First-principles data

When BaGeF<sub>6</sub>(11-20) grown on AlInP<sub>2</sub>(100) [zincblende (110)] is calculated with r2SCAN+rVV10 with HSE06 band edges, the barrier height for holes going from BaGeF<sub>6</sub> to AlInP<sub>2</sub> is -5.23 eV and the barrier height for electrons going from AlInP<sub>2</sub> to BaGeF<sub>6</sub> is 1.14 eV.

When Zr<sub>2</sub>Pd deposited on Ga<sub>2</sub>AsSb(110) is calculated with r²SCAN, the γ<sub>int</sub> is -0.12 J m-2.

When the ZnMgSe (Zn fraction 0.8125)/Zn<sub>0.1875</sub>Mg<sub>0.8125</sub>S<sub>0.75</sub>Se<sub>0.25</sub> interface (substrate: GaAs(001)) is calculated with HSE06+SOC, the barrier height for electrons going from Zn<sub>0.8125</sub>Mg<sub>0.1875</sub>Se to Zn<sub>0.1875</sub>Mg<sub>0.8125</sub>S<sub>0.75</sub>Se<sub>0.25</sub> is 0.315 eV, the barrier height for holes going from Zn<sub>0.8125</sub>Mg<sub>0.1875</sub>Se to Zn<sub>0.1875</sub>Mg<sub>0.8125</sub>S<sub>0.75</sub>Se<sub>0.25</sub> is 0.989 eV, the calculated E<sub>g</sub>(Zn<sub>0.8125</sub>Mg<sub>0.1875</sub>Se) is 2.490 eV and the calculated E<sub>g</sub>(Zn<sub>0.1875</sub>Mg<sub>0.8125</sub>S<sub>0.75</sub>Se<sub>0.25</sub>) is 3.794 eV.

When Cu on N-terminated diamond(111) is calculated with r²SCAN, the γ<sub>int</sub> is 4.59 J m-2.

We ran r2SCAN with HSE06 band edges on YB<sub>12</sub> deposited on c-BN(110) (remark: this method failed its lab check) and found that its E<sub>c</sub> − E<sub>F</sub> at the interface is 2.62 eV and its E<sub>F</sub> − E<sub>v</sub> at the interface is 3.16 eV.

When WRh3 on Si(110) is calculated with r²SCAN, the γ<sub>int</sub> is -0.24 J m-2.

We ran r2SCAN+rVV10 on LuMg(100)/BaWO<sub>4</sub>(001) (remark: this method failed a lab check: work of separation) and found that its interfacial work of separation is 0.54 J m-2.

We ran r2SCAN+rVV10 on R-3c ScBO3(10-14) on P41212 SiO2(001) and found that its minimum interfacial distance is 1.69 Å.

When the Ni(110)/tetragonal GeO<sub>2</sub>(100) contact is calculated with r2SCAN+rVV10 with HSE06 band edges (remark: this method failed a lab check: a barrier's change between two metals on one substrate), the E<sub>c</sub> − E<sub>F</sub> at the interface is 0.82 eV and the E<sub>F</sub> − E<sub>v</sub> at the interface is 2.93 eV.

When Pm-3m VIr3(100) on Pm-3m RbAu(100) is calculated with r2SCAN+rVV10, the minimum interfacial distance is 2.74 Å and the dipole-induced potential shift at the interface is 1.21 eV.

We ran HSE06+SOC on the GaAs/MgS interface (substrate: Ge(110)) (remark: this method failed a lab check: barrier for electrons) and found that its barrier height for electrons going from GaAs to MgS is 0.539 eV.

We ran r2SCAN+rVV10 on Ir<sub>3</sub>Si<sub>4</sub>(100)/Ti(10-11) and found that its interfacial work of separation is 4.52 J m-2, its minimum interfacial distance is 2.44 Å and its ΔΦ (Ir<sub>3</sub>Si<sub>4</sub> relative to Ti) is 0.56 eV.

When a bilayer with SnSe<sub>2</sub> on top of ZrNI is calculated with r2SCAN+rVV10, the interlayer binding energy is 13.51 meV Å⁻², the interlayer spacing is 3.689 Å and the interface dipole (ID) is 0.053 eV.

We ran r2SCAN+rVV10 on MoP(10-11)/KNO<sub>3</sub>(11-20) and found that its minimum interfacial distance is 2.13 Å and its dipole-induced potential shift at the interface is 1.41 eV.

When AlAs/GaAs0.875P0.125 on GaAs0.9375Sb0.0625(001) is calculated with HSE06+SOC, the barrier height for electrons going from AlAs to GaAs<sub>0.875</sub>P<sub>0.125</sub> is -0.072 eV, the barrier height for holes going from AlAs to GaAs<sub>0.875</sub>P<sub>0.125</sub> is -0.572 eV, the calculated E<sub>g</sub>(AlAs) is 1.971 eV and the calculated E<sub>g</sub>(GaAs<sub>0.875</sub>P<sub>0.125</sub>) is 1.327 eV.

We ran r²SCAN on a-Hf<sub>0.9</sub>Si<sub>0.1</sub>O<sub>2</sub>/Si (remark: a learned potential made the glass; this method failed its lab check) and found that its density ρ of the insulating film is 8.129 g/cc and its insulator ε<sub>∞</sub> is 3.819.

We ran HSE on Te in place of P at the interface of TiN(001) on InP(001) (1.43×10¹⁴ per cm²) (remark: the Fermi level reaches a band edge; a lone dopant may differ; an idealized interface; the same calculation in r2SCAN failed its lab check on Si and Ge) and found that its electron SBH is 0.32 eV and its p-type SBH is 1.03 eV.

When Pm-3m ZrRh3(100) on I-42d AgInTe2(001) is calculated with r2SCAN+rVV10 with HSE06 band edges (remark: this method failed a lab check: a barrier's change between two metals on one substrate), the E<sub>c</sub> − E<sub>F</sub> at the interface is 0.46 eV and the E<sub>F</sub> − E<sub>v</sub> at the interface is 0.33 eV.

When InP(110)/AlGaAs<sub>2</sub>(100) [zincblende (110)] is calculated with r2SCAN+rVV10, the interfacial work of separation is 1.93 J m-2, the minimum interfacial distance is 2.35 Å and the dipole-induced potential shift at the interface is -0.06 eV.

We ran r2SCAN+rVV10 on TiAl(101) on YTaO4(010) (M′-fergusonite structure) and found that its interfacial separation is 1.49 Å.

When the La<sub>0.5</sub>Bi<sub>0.5</sub>ScO<sub>3</sub>/LaInO<sub>3</sub> interface (substrate: LaInO<sub>3</sub>(001)) is calculated with a dielectric-dependent hybrid+SOC, the barrier height for holes going from La<sub>0.5</sub>Bi<sub>0.5</sub>ScO<sub>3</sub> to LaInO<sub>3</sub> is 0.476 eV, the calculated E<sub>g</sub>(La<sub>0.5</sub>Bi<sub>0.5</sub>ScO<sub>3</sub>) is 3.857 eV and the calculated E<sub>g</sub>(LaInO<sub>3</sub>) is 4.780 eV.

We ran r²SCAN on Ta<sub>3</sub>Sn deposited on α-Ga<sub>2</sub>O<sub>3</sub>(11-20) and found that its γ<sub>int</sub> is -2.29 J m-2.

When PtSi(011)/Pd<sub>2</sub>B(101) is calculated with r2SCAN+rVV10, the interfacial work of separation is 2.41 J m-2, the minimum interfacial distance is 2.05 Å and the ΔΦ (PtSi relative to Pd<sub>2</sub>B) is -0.18 eV.

We ran r²SCAN on Au on GaAs(001) and found that its γ<sub>int</sub> is 0.57 J m-2.

When the InAsP (P fraction 0.9375)/InAsP (P fraction 0.5625) interface (substrate: InP(001)) is calculated with HSE06+SOC, the barrier height for electrons going from InAs<sub>0.0625</sub>P<sub>0.9375</sub> to InAs<sub>0.4375</sub>P<sub>0.5625</sub> is -0.174 eV, the barrier height for holes going from InAs<sub>0.0625</sub>P<sub>0.9375</sub> to InAs<sub>0.4375</sub>P<sub>0.5625</sub> is -0.239 eV, the calculated E<sub>g</sub>(InAs<sub>0.0625</sub>P<sub>0.9375</sub>) is 1.309 eV and the calculated E<sub>g</sub>(InAs<sub>0.4375</sub>P<sub>0.5625</sub>) is 0.896 eV.

When Sb<sub>2</sub>Te<sub>2</sub>Se(0001)/rhombohedral Al<sub>2</sub>O<sub>3</sub>(0001) is calculated with r2SCAN+rVV10, the interfacial work of separation is 0.42 J m-2, the minimum interfacial distance is 3.00 Å and the dipole-induced potential shift at the interface is -0.67 eV.

We ran r2SCAN+rVV10 on AlAs(110) grown on BeTe(110) and found that its barrier height for holes going from AlAs to BeTe is -0.31 eV.

We ran HSE on antimony replacing germanium at the interface between NiGe(001) and Ge(001) (1.03×10¹⁴ per cm²) (remark: the contact is strongly strained; an idealized interface; the same calculation in r2SCAN failed its lab check) and found that its total energy with the impurity replacing Ge in the interior of Ge minus that with it at the main interface site is 1.16 eV, its energy for Ge-site substitution in the third atomic layer of Ge with respect to the main interfacial site is 0.38 eV, its E(Ge site, 1st atomic layer of Ge) − E(main interface site) is -0.01 eV, its ΔE vs. main interface site (Ge site, 3rd atomic layer of NiGe) is 0.00 eV and its E(Ge site, bulk NiGe) − E(main interface site) is 0.67 eV.

We ran r2SCAN+rVV10 with HSE06 band edges on PtF<sub>4</sub>(100) grown on Sr<sub>3</sub>V<sub>2</sub>O<sub>8</sub>(0001) and found that its barrier height for holes going from PtF<sub>4</sub> to Sr<sub>3</sub>V<sub>2</sub>O<sub>8</sub> is -0.39 eV and its barrier height for electrons going from Sr<sub>3</sub>V<sub>2</sub>O<sub>8</sub> to PtF<sub>4</sub> is -2.32 eV.

We ran HSE on AlInP<sub>2</sub>(100) [zincblende (110)] grown on CdSnP<sub>2</sub>(110) (remark: not checked against measurements) and found that its barrier height for holes going from AlInP<sub>2</sub> to CdSnP<sub>2</sub> is -0.33 eV and its barrier height for electrons going from CdSnP<sub>2</sub> to AlInP<sub>2</sub> is 0.65 eV.

We ran r²SCAN on crystalline Ni<sub>3</sub>Pt on a-ZrO<sub>2</sub>, with 4.5 interfacial O atoms per nm² (remark: a learned potential made the glass) and found that its electrode work function (WF) after interface cleavage is 6.046 eV and its work of separation W<sub>sep</sub> without relaxation is 2.306 J m-2.

We ran r²SCAN on HfMo<sub>2</sub> deposited on ZnTe(110) and found that its γ<sub>int</sub> is 0.81 J m-2.